crystal & system & method & remark & impurity segregation energy from the most stable site in the ruthenium bulk (negative if the impurity is bound) [eV] \\
\hline
interstitial H at the asymmetric 70° grain boundary (10 -6 -4 1)/(8 -6 -2 -9) in hcp Ru & site ranked 102 of 112 from the most stable by a learned potential, 0.99 solute atoms per nm² & r2SCAN & not checked against measurements & 0.39 \\